According to r2SCAN with semicore states, an O atom (bonded to 3 In and 1 Zn at 2.11 to 2.30 Å) in amorphous In-Zn oxide (In:Zn = 1:1) (defect-free, quenched sample 2) (remark: such values missed their lab check; a learned potential made the glass) has a ¹⁷O C_Q of 2.62 MHz.

According to LAK on r2SCAN geometries, an O atom (of a hydroxyl; neighbours Zn at 2.07 Å (which has 4 O), In at 2.22 Å (5 O); H at 0.998 Å; 1.0 Å from the defect) at interstitial H (charge +1; as a hydroxyl; nearest metals Zn at 2.5 Å, In at 2.6 Å, Ga at 2.7 Å, In at 2.8 Å and Zn at 2.9 Å) in amorphous In-Ga-Zn oxide (In:Ga:Zn = 1:1:4) (remark: such values missed their lab check; a learned potential made the glass) has a ¹⁷O C_Q of 3.75 MHz and a η (EFG) of 0.85.

At the HSE06 on r2SCAN geometries level, an O atom (bonded to 2 Ga and 1 Zn; 2.69 Å from the defect) at an O vacancy holding one H (charge -1; as H on metal; the missing O was bonded to 1 In and 3 Ga; nearest metals Ga at 1.8 Å, Ga at 2.2 Å, In at 2.2 Å, Ga at 2.4 Å and Ga at 3.0 Å) in non-crystalline In–Ga–Zn oxide with [In]:[Ga]:[Zn] = 1:3:2 (remark: such values missed their lab check; a learned potential made the glass; metals trap two of the electrons, and in HSE06 such forms are almost never as stable as charge +1; includes a lasting rearrangement of the glass) shows a ¹⁷O C_Q of 4.71 MHz.

At the DFT-r2SCAN level, an O atom (bonded to 2 Ga and 1 Zn; 3.45 Å from the defect) at interstitial H (charge -1; as a hydroxyl; nearest metals Ga at 2.3 Å, In at 2.4 Å, Ga at 2.4 Å, Ga at 2.6 Å and In at 3.0 Å) in amorphous InGaZnO4 (remark: such values missed their lab check; a learned potential made the glass; metals trap two of the electrons, and in HSE06 such forms are almost never as stable as charge +1; includes a lasting rearrangement of the glass) shows a ¹⁷O C_Q of 4.76 MHz and a η (EFG) of 0.73.

At the HSE06 on r2SCAN geometries level, an O atom (bonded to 4 Zn at 1.95 to 2.07 Å) in amorphous In-Ga-Zn oxide (In:Ga:Zn = 1:1:2) (defect-free, quenched sample 6) (remark: such values missed their lab check; a learned potential made the glass) shows a ¹⁷O C_Q of -2.71 MHz.

At the HSE06 on r2SCAN geometries level, an O atom (bonded to 3 In; to 3 In and 1 Zn without the defect; 2.19 Å from the defect) at an O vacancy (charge +2; the missing O was bonded to 3 In; nearest metals In at 2.1 Å, In at 2.4 Å, In at 2.5 Å, Ga at 3.1 Å and Zn at 3.5 Å) in non-crystalline In–Ga–Zn oxide with [In]:[Ga]:[Zn] = 5:1:3 (remark: such values missed their lab check; a learned potential made the glass) shows a ¹⁷O C_Q of 6.67 MHz.

According to DFT-r2SCAN, an O atom (bonded to 2 In and 1 Ga; 3.91 Å from the defect) at an O vacancy (charge 0; the missing O was bonded to 3 In; nearest metals In at 1.7 Å, In at 1.9 Å, In at 2.3 Å, In at 3.1 Å and Ga at 3.3 Å) in non-crystalline In–Ga–Zn oxide with [In]:[Ga]:[Zn] = 2:1:1 (remark: such values missed their lab check; a learned potential made the glass) has a ¹⁷O C_Q of 3.89 MHz and a η (EFG) of 0.70.

At the LAK on r2SCAN geometries level, an O atom (bonded to 4 In; 2.46 Å from the defect) at an O vacancy holding two H (charge +2; as one H on metal and a hydroxyl; the missing O was bonded to 4 In; nearest metals In at 2.1 Å, In at 2.2 Å, In at 2.7 Å, In at 3.1 Å and In at 3.5 Å) in amorphous In-Zn oxide (In:Zn = 2:1) (remark: such values missed their lab check; a learned potential made the glass) shows a ¹⁷O C_Q of -1.97 MHz.

At the HSE06 on r2SCAN geometries level, an O atom (bonded to 1 In, 1 Ga and 2 Zn; 3.16 Å from the defect) at an O vacancy (charge +2; the missing O was bonded to 3 In and 1 Zn; nearest metals Zn at 1.9 Å, In at 1.9 Å, In at 2.6 Å, In at 2.9 Å and In at 3.0 Å) in non-crystalline In–Ga–Zn oxide with [In]:[Ga]:[Zn] = 3:1:2 (remark: such values missed their lab check; a learned potential made the glass) shows a ¹⁷O C_Q of -3.41 MHz.

According to DFT-r2SCAN, an O atom (bonded to 2 In, 1 Ga and 1 Zn at 1.90 to 2.20 Å) in amorphous In-Ga-Zn oxide (In:Ga:Zn = 1:2:1) (defect-free, quenched sample 4) (remark: such values missed their lab check; a learned potential made the glass) has a ¹⁷O C_Q of -1.43 MHz and a η (EFG) of 0.86.

According to LAK on r2SCAN geometries, an O atom (neighbours Ga at 1.77 Å (which has 3 O), Ga at 1.80 Å (4 O); 2.88 Å from the defect) at an O vacancy holding two H (charge 0; as two H on metals; the missing O was bonded to 2 Ga and 2 Zn; nearest metals Ga at 1.9 Å, Zn at 2.3 Å, Zn at 2.7 Å, Zn at 3.0 Å and Ga at 3.0 Å) in amorphous Ga-Zn-O with Ga:Zn = 1:1 (remark: such values missed their lab check; a learned potential made the glass) has a ¹⁷O C_Q of -4.77 MHz and a η (EFG) of 0.73.

According to LAK on r2SCAN geometries, an O atom (bonded to 3 In and 1 Ga; 3.85 Å from the defect) at an O vacancy holding one H (charge +1; as H on metal; the missing O was bonded to 2 In and 1 Ga; nearest metals Ga at 1.9 Å, In at 2.0 Å, In at 2.1 Å, Ga at 3.4 Å and In at 3.6 Å) in amorphous In-Ga-O with In:Ga = 2:1 (remark: such values missed their lab check; a learned potential made the glass) has a ¹⁷O C_Q of -1.60 MHz.

According to r2SCAN with semicore states, an O atom (bonded to 2 In and 1 Ga at 1.95 to 2.27 Å) in amorphous In-Ga-Zn oxide (In:Ga:Zn = 2:2:1) (defect-free, quenched sample 7) (remark: such values missed their lab check; a learned potential made the glass) has a ¹⁷O C_Q of 3.38 MHz.

At the LAK on r2SCAN geometries level, an O atom (bonded to 2 In and 1 Ga at 1.86 to 2.19 Å) in amorphous In-Ga-O with In:Ga = 1:2 (defect-free, quenched sample 1) (remark: such values missed their lab check; a learned potential made the glass) shows a ¹⁷O C_Q of 3.90 MHz.

According to HSE06 on r2SCAN geometries, an O atom (bonded to 4 In; 3.30 Å from the defect) at an O vacancy (charge +2; the missing O was bonded to 4 In; nearest metals In at 2.2 Å, In at 2.5 Å, In at 2.6 Å, In at 2.6 Å and In at 3.7 Å) in amorphous In-Ga-Zn oxide (In:Ga:Zn = 10:1:1) (remark: such values missed their lab check; a learned potential made the glass) has a ¹⁷O C_Q of -3.22 MHz.

According to HSE06 on r2SCAN geometries, an O atom (bonded to 4 In; 2.79 Å from the defect) at interstitial H (charge +1; as a hydroxyl; nearest metals In at 2.5 Å, In at 2.6 Å, In at 2.7 Å, In at 2.9 Å and In at 3.0 Å) in amorphous In-Zn oxide (In:Zn = 5:1) (remark: such values missed their lab check; a learned potential made the glass; the sign means little, as η is near 1) has a ¹⁷O C_Q of 1.86 MHz.

At the HSE06 on r2SCAN geometries level, an O atom (bonded to 2 In and 1 Ga; to 3 In and 1 Ga without the defect; 2.12 Å from the defect) at an O vacancy (charge +2; the missing O was bonded to 2 In and 1 Ga; nearest metals In at 2.1 Å, In at 2.7 Å, Ga at 3.0 Å, Ga at 3.1 Å and Ga at 3.2 Å) in amorphous In-Ga-O with In:Ga = 1:1 (remark: such values missed their lab check; a learned potential made the glass; includes a lasting rearrangement of the glass) shows a ¹⁷O C_Q of 4.98 MHz.

According to DFT-r2SCAN, an O atom (bonded to 4 In at 2.17 to 2.49 Å) in amorphous In2O3 (defect-free, quenched sample 2) (remark: such values missed their lab check; a learned potential made the glass) has a ¹⁷O C_Q of 1.51 MHz and a η (EFG) of 0.54.

At the LAK on r2SCAN geometries level, an O atom (of a hydroxyl; neighbours In at 2.22 Å (which has 6 O), In at 2.26 Å (6 O), In at 2.60 Å (7 O); H at 0.975 Å; 0.97 Å from the defect) at interstitial H (charge +1; as a hydroxyl; nearest metals In at 2.6 Å, In at 2.7 Å, In at 2.8 Å, Ga at 2.9 Å and In at 3.5 Å) in amorphous In-Ga-O with In:Ga = 3:1 (remark: such values missed their lab check; a learned potential made the glass) shows a ¹⁷O C_Q of -5.90 MHz and a η (EFG) of 0.02.

According to DFT-r2SCAN, an O atom (bonded to 2 Ga and 1 Zn; 1.96 Å from the defect) at interstitial H (charge +1; as a hydroxyl; nearest metals Ga at 2.4 Å, Ga at 2.7 Å, In at 2.7 Å, Zn at 2.8 Å and Ga at 2.9 Å) in non-crystalline In–Ga–Zn oxide with [In]:[Ga]:[Zn] = 2:3:1 (remark: such values missed their lab check; a learned potential made the glass) has a ¹⁷O C_Q of 4.44 MHz and a η (EFG) of 0.62.

At the HSE06 on r2SCAN geometries level, an O atom (bonded to 1 Ga and 2 Zn; 3.71 Å from the defect) at an O vacancy holding two H (charge +2; as one H on metal and a hydroxyl; the missing O was bonded to 4 Zn; nearest metals Zn at 2.1 Å, Zn at 2.2 Å, Zn at 2.3 Å, Zn at 2.8 Å and Zn at 3.7 Å) in amorphous Ga-Zn oxide (Ga:Zn = 1:5) (remark: such values missed their lab check; a learned potential made the glass) shows a ¹⁷O C_Q of 6.19 MHz.

At the HSE06 on r2SCAN geometries level, an O atom (bonded to 1 In and 2 Zn; to 1 In and 3 Zn without the defect; 3.18 Å from the defect) at an O vacancy (charge +2; the missing O was bonded to 1 In and 3 Zn; nearest metals Zn at 1.9 Å, In at 2.6 Å, Zn at 2.7 Å, Zn at 2.7 Å and Zn at 3.1 Å) in amorphous In-Zn-O with In:Zn = 1:3 (remark: such values missed their lab check; a learned potential made the glass) shows a ¹⁷O C_Q of -5.06 MHz.

At the DFT-r2SCAN level, an O atom (bonded to 1 In and 3 Zn; 3.40 Å from the defect) at an O vacancy holding one H (charge -1; as H on metal; the missing O was bonded to 1 In, 1 Ga and 2 Zn; nearest metals Zn at 1.9 Å, Ga at 1.9 Å, In at 2.2 Å, Zn at 2.3 Å and Zn at 3.4 Å) in non-crystalline In–Ga–Zn oxide with [In]:[Ga]:[Zn] = 5:1:6 (remark: such values missed their lab check; a learned potential made the glass; it may ionize in a larger cell; metals trap two of the electrons, and in HSE06 such forms are almost never as stable as charge +1) shows a ¹⁷O C_Q of -5.09 MHz and a η (EFG) of 0.42.

At the DFT-r2SCAN level, an O atom (bonded to 1 In and 3 Zn; 3.19 Å from the defect) at interstitial H (charge -1; as H on metal; nearest metals Zn at 1.6 Å, Zn at 1.7 Å, Zn at 2.7 Å, Zn at 2.8 Å and In at 2.8 Å) in amorphous In-Zn oxide (In:Zn = 1:5) (remark: such values missed their lab check; a learned potential made the glass; usually not the lowest form at this charge) shows a ¹⁷O C_Q of -1.17 MHz and a η (EFG) of 0.78.